Simulation summary

clean (2 × 1) Si(001) surface, band of the umbrella of GeH3 bonded to Si (one mode per cell) at the reacting site after the step GeH4(g) → GeH3* + H* (at the two atoms of one dimer (bare Si and bare Si)), supercell cross-section 2.4 nm² / DFT-PBEsol (remark: not checked against measurements; the product may have lower forms) / IR intensity per cell with the field normal to the surface 90 km/mol
amorphous SiO2 with 4.1 OH per nm², band of the bend of OH bonded to Si (mixed with the Si-O stretch of OH bonded to Si; one mode per cell) at the reacting site before the step O-H* + (O)2HfCl2* → (O)3HfCl* + HCl (earlier: HfCl4 binds at O-H and loses Cl as HCl, then the grafted group loses Cl as HCl to another O-H), 1.5 nm² cell / DFT-PBEsol (remark: not checked against measurements; one small patch, and a learned potential made the glass; rough, from few k-points) / per-cell infrared absorption intensity summed over x and y in the surface plane 160 km/mol
β-Si3N4(0001) (NH2: 6.0 nm⁻², NH: 6.0 nm⁻²), band of the Si-N stretch of NH2 bonded to Si (mixed with the motion of the slab's own bonds; bend of NH bonded to two Si; one mode per cell) at the reacting site after the step N-HfCl3* + NH3 → N-HfCl2(NH2)* + HCl (earlier: HfCl4 binds at N-H and loses Cl as HCl), supercell cross-section 1.5 nm² / DFT-PBEsol (remark: not checked against measurements; the product may have lower forms) / IR intensity per cell with the field normal to the surface 1.5 km/mol